Within RPA@r2SCAN, MgPtAu$_6$ (space group #139) is found to have a formation energy from the elements of -0.2 eV per atom. Al$_2$BN$_2$P (space group #156) was studied in MACE-MPA-0 (machine-learned potential), where its formation energy from the elements equals -0.7 eV per atom. CdSb2 (space group P-3m1) was studied in r2SCAN, where its formation energy from the elements equals 0.1 eV per atom. YPdAu$_4$ (space group #160) was studied in SCAN (remark: doubtful: it includes the strain energy of another functional's geometry), where its formation energy from the elements equals -0.6 eV per atom. Within SevenNet-l3i5 (machine-learned potential), CrV$_2$MoN$_4$ (space group #164) (ordered P$\bar{3}$m1 structure with 9% unlike-atom pairs) is found to have a formation energy from the elements of -0.8 eV per atom. Mg$_2$TiVIr$_2$Zn$_2$ (space group #115) was studied in PBEsol, where its formation energy from the elements equals -0.3 eV per atom. RuNi$_2$Al$_3$ (space group #164) was studied in MS-PBEl (remark: doubtful: it includes the strain energy of another functional's geometry), where its formation energy from the elements equals -0.7 eV per atom. TiRhCoCd (space group #216) was studied in SevenNet-0 (machine-learned potential), where its formation energy from the elements equals -0.3 eV per atom. Pb2Ti2O5 (space group Pmmm) was studied in mBEEF (remark: doubtful: it includes the strain energy of another functional's geometry), where its formation energy from the elements equals -2.2 eV per atom. Within PET-MAD-S 1.6 (machine-learned potential), BeZnPb$_2$As$_4$ (space group #40) is found to have a formation energy from the elements of -0.1 eV per atom. Within r2SCAN, Ti2CoAl4 (space group Cm) is found to have a formation energy from the elements of -0.3 eV per atom. Within HSE06, RuSb$_4$ (space group #20) is found to have a formation energy from the elements of -0.2 eV per atom. Within r2SCAN, Sn2VSe5Te (space group P3m1) (remark: doubtful: it includes the strain energy of another functional's geometry) is found to have a formation energy from the elements of -0.4 eV per atom. Within PBEsol, LiCa$_2$CuO$_4$ (space group #123) is found to have a formation energy from the elements of -2.1 eV per atom. Within HSE06, BaCa5O6 (space group C2/m) is found to have a formation energy from the elements of -2.9 eV per atom. Within r2SCAN, Hg$_2$Ga$_3$AlIn$_2$ (space group #71) is found to have a formation energy from the elements of 0.1 eV per atom.